Q: What does r²SCAN on r²SCAN+rVV10 geometries give for a free-standing (-111) film of 6 cation layers cut from monoclinic (P21/c) HfO2 (bare, doped with 1 La for Hf and 1 interstitial H per 44 Å² cell, dopants in the outermost cation layer) (remark: the same calculation in r2SCAN+rVV10 missed its lab check)?
A: The segregation energy relative to the film center (negative if favorable) is -2.950 eV per La.